r2SCAN+U run on hexagonal HgNi3O4 in P63/mmc finished: shear modulus = 33 GPa, E = 93 GPa
r²SCAN run on rhombohedral NaAgF2 in R-3m finished: shear modulus = 12 GPa, E = 34 GPa